Calculated properties

Formula, Space group, Theory, Enthalpy of formation [eV atom⁻¹]
Al3P2Sb, P3m1, DFT (PBEsol), -0.35
trigonal C6 Hf1 Nb1 Ta4, P3m1, WC, -0.74
trigonal Co5 Ni1 Pd2, P3m1, DFT-LDA, 0.08
rhombohedral Hf1 S4 Sn1, R-3m, DFT (PBE), -0.64